Calculated properties

Within mBJ+SOC, ordered Si$_{0.5}$Sn$_{0.5}$ (Imm2, no. 44) ([001] axis strained by -4.5%, remaining dimensions unchanged) is found to have a calculated band gap of 0.17 eV.

Ba$_2$SrLa$_4$O$_9$ (R3, no. 146) was studied in HSE06, where its calculated band gap equals 4.51 eV.

Within WC, Cs$_2$TiIBr$_4$Cl (I4mm, no. 107) is found to have a calculated band gap of 1.10 eV.

Within PBEsol, Ca$_2$AgMg (Amm2, no. 38) is found to have a calculated band gap of 0.00 eV.